## CoSnF6 in R-3, (10-10) surface, 4.5 Å film
HSE12 results
remark: doubtful: it includes the strain energy of another functional's geometry
surface energy: 0.6 J/m²

## trigonal SnPd6La2 in P-3m1, (10-11) surface, d_slab = 11.6 Å
hybrid DFT (HSE06) results
remark: doubtful: it includes the strain energy of another functional's geometry
surface energy: 1.1 J/m²

## cubic TaTlRa2O6 in Fm-3m, (1 1 0) surface, d_slab = 12.0 Å
DFT (PBEsol) results
surface energy: 1.1 J/m²

## SrS3 in Aea2, (010) surface, 12.1 Å film
MACE-MPA-0 (machine-learned potential) results
surface energy: 0.3 J/m²